Simulation summary

## quartz (silicon(IV) oxide) (P3221), Ge_Si-As_Si complex, charge +1, atom: O with 1 As at 1.68 Å and 1 Ge at 1.80 Å, 1.7 Å from the defect
HSE06 ΔSCF on r2SCAN geometries results
remark: such values missed their lab check
O 1s binding energy shift with respect to the pristine bulk: 1.90 eV

## amorphous InGaZnO4 of low density (5.53 g/cm³), Zn atom (bonded to 4 O at 1.93 to 2.09 Å), defect-free, quenched sample 5
HSE06 on r2SCAN geometries results
remark: such values missed their lab check; a learned potential made the glass
C_Q(⁶⁷Zn): 18.2 MHz

## the gas-phase reaction MgCp(OtBu) → MgCp + OtBu
CCSD(T)//PBE0-D3(BJ) results
remark: not checked against measurements
bond-breaking enthalpy at 298 K: 412.9 kJ/mol

## aqueous-phase reaction of OH⁻ with GeH2(OH)-GeH3 (Ge cluster model) that breaks the Ge-Ge bond, 3 further explicit waters, etchant at 1 mol/L, associative path
ωB97M-V/SMD//B3LYP-D4 results
remark: this method missed its lab check
relative electronic energy of the pre-reactive complex (separated reactants set to zero): -43.9 kJ/mol
electronic energy ΔE of transition state 1 (hydrogen transfer and Ge–O bond formation) referenced to the free reactants: -17.2 kJ/mol
first-intermediate (adduct) electronic energy relative to the free reactants: -38.3 kJ/mol
Eel(TS2, Ge–Ge breaking) − Eel(separated reactants): 0.5 kJ/mol
electronic energy ΔE of intermediate 2 (after bond scission, with a new group bound to the centre) referenced to the free reactants: -17.5 kJ/mol
electronic energy ΔE of the third TS (transfer of H) measured from the isolated reactants: 33.0 kJ/mol

## Ba1 Ga2 H2 (P-3m1), r2SCAN structure
HSE results
remark: its Fermi surface is small, so slight doping could change this greatly
Fermi velocity averaged over the Fermi surface: 5.19 ×10⁵ m/s

## one H atom on free-standing pristine monolayer h-BN
r2SCAN+rVV10 results
remark: not checked against measurements; roughly relaxed, and needn't be a minimum or a saddle
energy relative to the free atom (held at the neck of the widest channel): 4.35 eV

## Ru(C2H5)Cp adsorbed on Ru(0001)
RPBE//rev-vdW-DF2 results
remark: the same calculation in rev-vdW-DF2 missed its lab check
formation energy (reference species: Ru(s), CH4(g), H2(g)): 8.52 eV

## RuCp2 adsorbed on Si0.5Ge0.5(100)-(2×1), with one Cl on each dimer atom, coverage 0.82 per nm², intact
r2SCAN+rVV10 results
remark: the gap nearly closes, so it's sensitive to the cell and method; one random arrangement of the alloy
surface deformation energy: 0.00 eV
energy cost of distorting the adsorbate from its free geometry to its adsorbed geometry: 0.01 eV
adsorbate-surface interaction energy E_int at the adsorbed geometry: -0.57 eV
E_ads,nl (nonlocal dispersion part of the adsorption energy): -0.38 eV

## hydroxyl-terminated wurtzite ZnO(0001) with bridging OH at a surface density of 5.6 nm⁻², surface Zn atom (bonded to 4 O; 1.3 Å below the adsorbate-free surface's top heavy atom; one of 3 alike) beside the adsorbed product of the step O-ZnEt* + O3 → O-Zn(CH2CH2-OOOH)* (earlier: ZnEt2 binds at O-H and loses Et as C2H6), coverage 0.92 per nm²
r2SCAN ΔSCF on r2SCAN+rVV10 geometries results
remark: its lab check passed, but had no case like this; the slab has an unscreened polarization field; the product may have lower forms
Zn 2p3/2 final-state shift vs. the substrate line: 0.10 eV

## bulk LaF3 crystal (P-3c1), etch reaction LaF3(s) + Hhfac(g) → LaF2(hfac)(g) + HF(g)
ωB97M-V//r2SCAN+rVV10 results
remark: only r2SCAN+rVV10 has a lab check's verdict
energy of the overall reaction per atom removed: 4.12 eV

## amorphous SiC:H dielectric whose H atomic fraction is 42% (represented by Si40C44H60), reaction Si-C + HF → Si-F + H-C of one molecule with one Si-C bond, at one 1.9 Å bond picked for a low transition state, with the attacked Si bonded to 4 C, and the leaving C to 4 Si at angles of 86°, 121° and 122° to the bond
PBE0-D3(BJ) on r2SCAN+rVV10 geometries results
remark: barely checked against measurements; the glass is a bond-switching model; probably about 0.2 eV too low, to judge by coupled cluster on molecules
ΔE‡ (relative to the separated gas molecule and glass): 0.68 eV
ΔE‡ relative to the molecule's lowest minimum beside the bond: 1.01 eV

## Cu(100) slab with a single I-for-Cu substitution at 5.4 Å depth
RPBE on rescaled rev-vdW-DF2 geometries results
remark: the same calculation in rev-vdW-DF2 missed its lab check on pure metals
substitution energy ΔE_sub (I source: HI gas minus 0.5 H2, Cu sink: solid Cu): 2.68 eV

## monoclinic hafnium dioxide (P21/c), B_i, net spin 0 μB at charge +3 and 1 μB at charge +2, in a metastable form at charge +3
r²SCAN results
remark: one charge is never the lowest (negative U); the carrier changes its orbital on the way; from an extrapolated curve; such barriers missed their lab check, and real ones can be far lower
ΔEb for electron capture, q = +3 (classical, from potential energy curves along the configuration coordinate): 0.05 eV
ΔEb for e⁻ capture (Marcus), initial charge state +3: 0.05 eV

## 2H-tungsten(IV) selenide, Zr_W
r2SCAN+rVV10 with HSE06 band edges results
remark: less sure for a partly filled d or f shell
E(-/2-) - E_VBM: 0.76 eV
E_CBM - E(-/2-): 0.74 eV

## the aqueous equilibrium C4H7NO4 ⇌ C4H6NO4⁻ + H⁺, ligand, in any protonation state: iminodiacetate
ωB97M-V/SMD//B3LYP-D4 with 12 explicit outer waters plus a DLPNO-CCSD(T) correction found without them results
remark: the method's mean absolute error on like measurements is 1.0 log units
negative base-10 logarithm of the acid dissociation constant at 25 °C: 4.8

## SiH3N(CH3)2* decomposition to N(CH3)2* + SiH3* on an Ni-terminated δ-Ni2Si(100) slab with axes labelled so that b < a < c
rev-vdW-DF2 results
remark: not checked against measurements
reaction energy at infinite separation of the adsorbed species: -0.28 eV

## c-elemental silicon, Ti_Si, with the pure elements as reservoirs
rev-vdW-DF2 with HSE06 band edges results
remark: not checked against measurements
formation energy with the Fermi level at midgap: 2.23 eV
lowest-formation-energy charge state at midgap: 0.00 e

## substitutional Sn on an In site near the amorphous Al2O3/amorphous In3GaZn2O8 interface, 6.6 Å into the amorphous In3GaZn2O8 from interface 1
r²SCAN results
remark: one site in one model; shallow levels aren't counted
stable charge state across the a-In3GaZn2O8 band gap: 1 e

## reaction Al(CH3)3F* → Al(CH3)3* + F* on Al-terminated RuAl(100) precovered with 16.7 F per nm², 1.07 nm² cell
harmonic transition-state theory on RPBE//rev-vdW-DF2 results
remark: the surface itself rearranges; an adsorbed state may be short-lived; the barrier may be far too high, as the path may not begin at the reactant's lowest pose; the saddle has no imaginary mode on a rigid slab; the layer rearranges into a higher form than its reference, and a lower one may exist; the search may have missed a lower arrangement of the layer
200 °C forward rate constant, log10(k/s⁻¹): 2.3
300 °C forward rate constant, log10(k/s⁻¹): 4.0
400 °C forward rate constant, log10(k/s⁻¹): 5.2
300 °C reverse rate constant per site at unit coverages, log10(k/s⁻¹): 5.1

## (0001) surface of β-Si3N4 bearing 6.0 NH2 and 6.0 NH per square nanometer, band of the rock of CH3 bonded to N (the 2nd highest in wavenumber of 3 such; 2 modes per cell) at the reacting site after the step N-H* + SiMe2(NMe2)2 → N-SiMe(NMe2)2* + CH4, 1.5 nm² cell
GGA-PBEsol results
remark: such values missed their lab check in r2SCAN+rVV10; the product may have lower forms
harmonic band position averaged over modes with intensities as weights: 1115 1/cm

## Sr-doped antipolar orthorhombic Pbca HfO2 with 9.38% Sr on the cation sites and 4.69% charge-compensating O vacancies on the O sites, stress-free, one quasi-random Hf29Sr3O61 cell
r2SCAN+rVV10 results
remark: not checked against measurements; the polar phase is strongly distorted
energy relative to the polar orthorhombic Pca2_1 phase: -59.9 meV per formula unit

## 3C-carborundum, Ca_Si
r²SCAN results
remark: the spin is unsure
no. of unpaired electrons for defect charge +1: 3
no. of unpaired electrons for defect charge 0: 2
no. of unpaired electrons for defect charge -1: 1
no. of unpaired electrons for defect charge -2: 0.0
local magnetic moment on the Ca atom in charge state +1, within its PAW sphere: 0.23 μ_B
local magnetic moment on the Ca atom in charge state 0, within its PAW sphere: 0.15 μ_B

## MgO (Fm-3m), P on Mg's site, charge +3, no free-carrier scattering, 1e20 defects/cm³
PBEsol (partly with r2SCAN force constants) + T-matrix and Boltzmann transport results
remark: the same calculation in r2SCAN missed its lab check on dopants that give free carriers; the defect's scattering is probably a little low
mean phonon-defect scattering rate at 2 THz (force-constant perturbation only): 0.95 ns⁻¹
mean phonon-defect scattering rate at 3 THz (force-constant perturbation only): 3.9 ns⁻¹
mean phonon-defect scattering rate at 4 THz (force-constant perturbation only): 12 ns⁻¹
mean phonon-defect scattering rate at 6 THz (force-constant perturbation only): 120 ns⁻¹
mean phonon-defect scattering rate at 8 THz (force-constant perturbation only): 130 ns⁻¹
mean phonon-defect scattering rate at 12 THz (force-constant perturbation only): 210 ns⁻¹

## initially bare Mo(110), after adsorbing 10.7 Br per nm², 0.84 nm² cell
r2SCAN+rVV10 results
remark: this method missed its lab check on level shifts
E_vac − EF: 5.14 eV
work function change relative to the unmodified surface: 0.48 eV